Simulation summary

According to PBE, NiAs-type SnCu(10-10) (thickness t = 7.3 Å) (remark: doubtful) has an average DOS within approximately ±0.2 eV of the Fermi level of 0.515 states/eV per atom.